First-principles data

Crystal; Symmetry; System; Functional; Sr surface-atom displacement along the outward normal, referenced to the slab center [angstrom]; Y surface-atom displacement along the outward normal, referenced to the slab center [angstrom]
Sr4YIn5; P4/mmm; (110) surface, ending in Sr4YIn5 over Sr4YIn5; r²SCAN; 0.12; -0.11